Simulation summary

compound  system  functional  remark  IR intensity per cell with the field normal to the surface [km/mol]
α-cristobalite SiO$_2$(101) surface with 4.9 single silanol groups per nm²  band of the Si-O stretch of OH bonded to Si (mixed with the motion of the slab's own bonds; 4 modes per cell) at the reacting site after the step In-O-H* + HfCl4 → In-O-HfCl3* + HCl (earlier: InMe3 binds at O-H and loses Me as CH4, then H2O replaces the grafted group's Me with OH, releasing CH4 (twice)), supercell cross-section 1.6 nm²  rev-vdW-DF2  not checked against measurements; the product may have lower forms  94
(2×1)-reconstructed Si(100) surface with each dimer atom capped by a single H  band of the O-C stretch of CH3 bonded to O (the lower in wavenumber of 2 such; one mode per cell) at the reacting site after the step Si-H* + Hf(OMe)4 → Si-Hf(OMe)3* + MeOH, supercell cross-section 1.2 nm²  r2SCAN+rVV10  not checked against measurements; the product may have lower forms  1.4